{"formula": "Pd2InAu", "sg": "P4/mmm", "xc": "r2SCAN meta-GGA", "volume [Å³ per atom]": 16.8}
{"formula": "V2ZrHf3N6", "sg": "P-6m2", "xc": "HSE06 hybrid DFT", "computed band gap [eV]": 0.00}